Computed values

| compound | symmetry | system | theory | remark | result | experiment |
|---|---|---|---|---|---|---|
| monoclinic CdMg₃S₃Se₃Zn₂ | Cm | - | r2SCAN meta-GGA | - | hole effective mass m_h* harmonically averaged over directions 0.524 mₑ; mixing enthalpy with respect to Cm MgZnSSe and Cm MgCdSSe 7.382 meV atom⁻¹ | - |
| tetragonal N₅Nb₄(110) surface | I4/m | t_film = 19.3 Å | r2SCAN+SOC | doubtful: it includes the strain energy of another functional's geometry | specific surface energy 2.3 J m⁻² | - |
| tetragonal La₂PSb₂Sc₂(100) surface | I4/mmm | t_film = 7.2 Å | r2SCAN meta-GGA | - | mean density of states in a window of roughly ±0.2 eV centred on E_F 1.177 states/eV per atom | - |
| Ti2Fe3Sb2 | R3m | Se substituting for Sb (13-fold site), 1 in 8 | r2SCAN meta-GGA | - | total spin moment m_s of the cell 15 μ_B; maximum local spin moment 2.567 μ_B | - |
| Li2ZnSiSeSTe2 | P1 | - | DFT (PBEsol) | - | mass per unit volume 4.123 g/cc; average distance from each atom to its closest neighbor 2.350 Å; unit-cell parameter a 5.553 Å; b 5.684 Å; unit-cell parameter c 7.132 Å; mean bond length at the Se site for 4-fold coordination 2.445 Å | - |
| Na2BeGeSe4 | I-4 | Al substituting for Ge, 1 in 4 | SCAN+rVV10 | - | computed largest gap near E_F 2.243 eV; computed HOMO-LUMO energy gap ΔE_HL 0.000 eV | - |
| cubic RuV₃ | Fm-3m | - | DFT-LDA | doubtful: it includes the strain energy of another functional's geometry | formation energy from the elements -0.3 eV/atom | - |
| BaCaSb | P4/nmm | (001) surface, 17.6 Å film | PET-OMat-S (machine-learned potential) | - | specific surface energy 0.2 J m⁻² | - |
| orthorhombic Rb₂S₄Zn₃ | Ibam | point defect Sb_S, 1 out of 16 | HSE06 hybrid DFT | - | substitution energy 3.0 eV | - |
| güggenite (Cu₂MgO₃) | - | (010)-oriented surface, t_film = 4.7 Å | DFT (PBEsol) | - | specific surface energy 1.5 J m⁻² | - |
| AlAs(110) surface | - | t_film = 16.1 Å | DFT (PBEsol) | - | computed smallest direct gap 1.459 eV | bulk AlAs (F-43m): smallest direct gap 3.0 eV (298 K) |
| monoclinic Ge₄Ni₇Y₃ | C2/m | point defect V_Y× (site 2 of 2), 28-atom host supercell | DFT (PBEsol) | - | mean density of states in a window of roughly ±0.4 eV centred on E_F 0.689 states/eV per atom | - |